Simulation summary

GGA-PBEsol predicts that CuNb3O8 (P21/c) has a net magnetic moment μ of 0.00 μB per atom.
r²SCAN+rVV10 predicts that HoCuSeS (P3m1) (remark: 4f moments left out) has a net magnetic moment μ of 0.00 μB per atom.
GGA-PBEsol gives NaBa7(O2)8 (I4mm) (remark: the magnetic order is undecided) a net magnetic moment μ of 0.04 μB per atom.
r²SCAN+rVV10 predicts that Ba3Sn4Bi (Cmcm) has a net magnetic moment μ of 0.00 μB per atom.
r2SCAN meta-GGA predicts that NaAuO2 (P21/c) has a net magnetic moment μ of 0.00 μB per atom.
r2SCAN meta-GGA gives TiVGaC (P63mc) a net magnetic moment μ of 0.00 μB per atom.
HSE06 hybrid DFT predicts that Li2FeBO4 (C2221) has a net magnetic moment μ of 0.00 μB per atom.
r2SCAN meta-GGA gives Sc7Hf16VN16 (Fmmm) (remark: the magnetic order is undecided) a net magnetic moment μ of 0.00 μB per atom.
r2SCAN meta-GGA predicts that Co2Ta9S6 (P-62m) has a net magnetic moment μ of 0.00 μB per atom.
r2SCAN meta-GGA gives Ca3Al2N4 (C2/c) a net magnetic moment μ of 0.00 μB per atom.
r²SCAN+rVV10 predicts that InAsSe (Pm) has a net magnetic moment μ of 0.00 μB per atom.
r²SCAN+rVV10 gives Sc5SbTe4 (R-3m) a net magnetic moment μ of 0.00 μB per atom.